- MgBe2Te3 (space group Cmc21), Li on Be's site: the study of a defect (r2SCAN, against HSE06's band edges, with one trapped carrier's self-interaction removed) defect formation enthalpy at mid-gap EF under the growth conditions most favourable to the defect -0.24 eV
- GdSb17As6TeS35 (space group P1): r2SCAN+rVV10 compression modulus 22 GPa
- NaPb2BiSe2S2 (space group R-3m): HSE06 with spin-orbit coupling theoretical energy gap 0.6 eV
- MgBe3Te4 (space group I-42m): r²SCAN compression modulus 53 GPa
- Cu2MgSnTe4 (space group I-4): r²SCAN high-frequency dielectric constant ε∞ (r2SCAN) 13.50
- In3W4Se11 (space group P3): vdW-DF3-opt2 E_f -0.5 eV atom⁻¹
- ordered LaGa0.5Al0.5O3 (space group R-3), calcium dopant on a lanthanum site: r2SCAN, against HSE06's band edges depth of the impurity acceptor level above the top of the valence band 0.72 eV, energy separation between the deepest defect level and the nearest band edge 0.72 eV
- Ba2Gd5Sb3Te4(01-14) surface (space group P3m1): r²SCAN surface energy 0.5 J/m2